Calculated properties

r2SCAN+U predicts that NiO5SrY2 (P21/c, monoclinic) has a largest atomic magnetic moment of 1.61 μ_B, a magnetization of 0.00 T and a min(E_non-FM) − EFM of -4 meV per magnetic atom.
r²SCAN gives Mg2NbN3 (Cmc21) a bulk modulus B0 of 125 GPa.
r²SCAN gives Al3TiN4 (P-43m) an atomic volume of 11.0 Å³/atom.
LDA+U, by the generalised Bloch theorem gives Fe2MoO6 (R3m, rhombohedral) a pitch length of the magnetic spiral calculated with the generalized Bloch theorem of 10 Å.
r²SCAN predicts that CuGe2O5 (P2/m) has an atomic volume of 9.7 Å³/atom.
r²SCAN gives Al2In3Pt2 (010) (Immm, orthorhombic) a surface formation energy of 0.71 J m-2.
r2SCAN+rVV10 predicts that Bi3GaTe6 (P-3m1, trigonal) has an atomic volume of 31.8 Å³/atom.
r2SCAN+rVV10 gives AlNO4 (Pmn21, orthorhombic) (spin polarization neglected) a formation enthalpy of -1.45 eV/atom.